DFT results

With hybrid DFT (HSE06), we obtain for V_O near the interface of orthorhombic Hf₀.₅Zr₀.₅O₂ with its (100) face on amorphous SiO₂ (site 1.8 Å inside orthorhombic Hf₀.₅Zr₀.₅O₂, counted from interface 1, coordinated to 2 Hf and 1 Zr) (remark: one site in one model; one charge is only metastable; the defect moves or rebonds away from this site; this method missed its lab check) a transition level above valence band of orthorhombic Hf0.5Zr0.5O2 (+2/+1) of 5.91 eV, a transition level below conduction band of orthorhombic Hf0.5Zr0.5O2 (+2/+1) of -0.34 eV, a transition level above valence band of amorphous SiO2 (+2/+1) of 6.50 eV and a transition level below conduction band of amorphous SiO2 (+2/+1) of 0.98 eV.